- aqueous cleavage of the Al-O bond of Al(OH)2(H2O)-OSi(OH)3 (a cluster model of a silicate of Al) by two HF, via initial addition of the incoming ligand to the metal, 1 M etchant as a preformed complex, 3 added explicit waters: ωB97M-V/SMD//B3LYP-D4 (remark: this method missed its lab check; the change with temperature is unreliable; the metal has fewer neighbors than in many solids, so may react far more easily than its film; the metal may hold too few waters; ωB97M-V's barriers on metals are below measured ones; forms with a further bridge, which can be much lower, were left out) effective activation Gibbs energy at 80 °C (maximum rise above the lowest preceding minimum, reactants included) 45.1 kJ/mol, log10 of the pseudo-first-order Eyring rate constant per bond in s⁻¹ at 80 °C and 1 mol/L preassociated etchant 6.2
- aqueous cleavage of the Si-O bond of SiH(OSiH3)2-OSiH3 (a cluster model of hydrogen silsesquioxane) by water (helped by H3PO4), 3 additional explicit water molecules, 1 M etchant, associative mechanism: ωB97M-V/SMD//B3LYP-D4 (remark: this method missed its lab check; the change with temperature is unreliable) effective activation Gibbs energy at 80 °C (maximum rise above the lowest preceding minimum, reactants included) 93.2 kJ/mol, log10 of the pseudo-first-order Eyring rate constant per bond in s⁻¹ at 80 °C and 1 mol/L etchant -0.9, effective activation Gibbs energy at 160 °C (maximum rise above the lowest preceding minimum, reactants included) 110.7 kJ/mol, log10 of the pseudo-first-order Eyring rate constant per bond in s⁻¹ at 160 °C and 1 mol/L etchant -0.4
- Zr–N bond cleavage in Zr(OH)3-NH2 (a cluster model of an oxidized zirconium nitride surface) by HCl in aqueous solution, via initial addition of the incoming ligand to the metal, 1 M etchant as a preformed complex, 3 added explicit waters: ωB97M-V/SMD//B3LYP-D4 (remark: this method missed its lab check; the change with temperature is unreliable; the metal has fewer neighbors than in many solids, so may react far more easily than its film; the metal may hold too few waters; ωB97M-V's barriers on metals are below measured ones) effective activation Gibbs energy at 80 °C (maximum rise above the lowest preceding minimum, reactants included) 59.3 kJ/mol, log10 of the pseudo-first-order Eyring rate constant per bond in s⁻¹ at 80 °C and 1 mol/L preassociated etchant 4.1
- aqueous H2O2 oxidation of the Ge-Si bond in a Ge(OSiH3)(SiH3)2-SiH3 cluster representing SiGe with a native oxide layer, microsolvated by 3 additional H2O, c(etchant) = 1 mol/L, oxidation in multiple steps: ωB97M-V/SMD//B3LYP-D4 (remark: this method missed its lab check; the change with temperature is unreliable; ωB97M-V's barriers for Ge and SiGe are far above those from measured etch rates) effective activation Gibbs energy at 80 °C (maximum rise above the lowest preceding minimum, reactants included) 112.3 kJ/mol, log10 of the pseudo-first-order Eyring rate constant per bond in s⁻¹ at 80 °C and 1 mol/L etchant -3.7